Calculated properties

| formula | symmetry | system | method | result |
|---|---|---|---|---|
| tetragonal BaCoP2V | I-4m2 | P = 1.5 GPa | PBEsol+DMFT | largest lasting moment of a d shell in the paramagnet 0.648 μB; largest instantaneous moment of a d shell 1.966 μB; mass enhancement of the quasiparticles 1.605 |
| tetragonal Co2MgPd9 | I4/mmm | - | PBEsol+DMFT | largest lasting moment of a d shell in the paramagnet 1.902 μB; largest instantaneous moment of a d shell 2.003 μB |
| monoclinic MgMnMo2O8 | P2 | - | PBEsol+DMFT | largest lasting moment of a d shell in the paramagnet 4.769 μB; largest instantaneous moment of a d shell 4.795 μB |
| rhombohedral C3Fe6N2 | R-3m | P = 6 GPa | PBEsol+DMFT | largest lasting moment of a d shell in the paramagnet 0.510 μB; largest instantaneous moment of a d shell 1.910 μB; mass enhancement of the quasiparticles 1.569 |
| hexagonal Co6Si4Ti | P-6m2 | - | PBEsol+DMFT | largest lasting moment of a d shell in the paramagnet 0.172 μB; largest instantaneous moment of a d shell 1.606 μB; mass enhancement of the quasiparticles 1.390 |
| Pd3In | Pm-3m | - | PBEsol+DMFT | largest lasting moment of a d shell in the paramagnet 0.028 μB; largest instantaneous moment of a d shell 0.672 μB; mass enhancement of the quasiparticles 1.054 |
| CrPt12Zn3 | P4/mmm | -1% biaxial strain in the (001) plane | PBEsol+DMFT | largest lasting moment of a d shell in the paramagnet 3.365 μB; largest instantaneous moment of a d shell 3.653 μB |
| rhombohedral Al3CuNi3 | R3m | - | PBEsol+DMFT | largest lasting moment of a d shell in the paramagnet 0.347 μB; largest instantaneous moment of a d shell 1.033 μB; mass enhancement of the quasiparticles 1.707 |
| rhombohedral CNb2Se2 | R-3m | - | PBEsol+DMFT | largest lasting moment of a d shell in the paramagnet 0.049 μB; largest instantaneous moment of a d shell 1.671 μB; mass enhancement of the quasiparticles 1.054 |
| tetragonal CrRh6Ru | P4/mmm | - | PBEsol+DMFT | largest lasting moment of a d shell in the paramagnet 1.820 μB; largest instantaneous moment of a d shell 2.712 μB; mass enhancement of the quasiparticles 1.903 |
| Mn3Co4Pt | P-4m2 | +3% shear strain between [100] and [001] | PBEsol+DMFT | largest lasting moment of a d shell in the paramagnet 2.838 μB; largest instantaneous moment of a d shell 3.207 μB |
| tetragonal Nb4P5 | I4/m | -1% isotropic strain within the (001) plane | PBEsol+DMFT | largest lasting moment of a d shell in the paramagnet 0.108 μB; largest instantaneous moment of a d shell 1.719 μB; mass enhancement of the quasiparticles 1.089 |
| monoclinic Au5Cr | C2/m | uniaxial strain ∥ [001]: -2% | PBEsol+DMFT | largest lasting moment of a d shell in the paramagnet 4.406 μB; largest instantaneous moment of a d shell 4.479 μB |
| KRuO3 | P21/c | -0.5% biaxial strain in the (001) plane | PBEsol+DMFT | largest lasting moment of a d shell in the paramagnet 0.689 μB; largest instantaneous moment of a d shell 1.567 μB |
| tetragonal Fe2Mn5Pt3 | P4/mmm | - | PBEsol+DMFT | largest lasting moment of a d shell in the paramagnet 3.909 μB; largest instantaneous moment of a d shell 4.019 μB |
| V2ReAl | P42/mmc | - | PBEsol+DMFT | largest lasting moment of a d shell in the paramagnet 0.139 μB; largest instantaneous moment of a d shell 1.868 μB; mass enhancement of the quasiparticles 1.214 |